O vacancy with added NH near the a-HfO$_{2}$/a-InGa$_{3}$Zn$_{2}$O$_{8}$ interface, 0.7 Å deep in a-InGa$_{3}$Zn$_{2}$O$_{8}$, measured from interface 1 by hybrid DFT (HSE06) (remark: one site in one model; a nearby site is lower; a lower state of another sort isn't counted; a lower structure may be missing; not checked against measurements) -> binding energy with respect to the gas-phase NH radical (positive when bound) for E$_{F}$ at the conduction band edge of amorphous InGa$_{3}$Zn$_{2}$O$_{8}$ 3.95 eV